Formula; Space group; System; Functional; Ionization energy [eV]
orthorhombic thallium metavanadate(010); Pbcm; 16.4 Å thick film; r²SCANh; 7.68